First-principles data

Au₄Sn₂Bi₃ [C2/m, monoclinic], (010) slab, film 6.3 angstroms in thickness | HSE06 | calculated energy gap: 0.0 eV
Zn₂AlNO₂ [Cmc2₁, orthorhombic] | GW (G0W0 from PBEsol) | calculated energy gap: 3.3 eV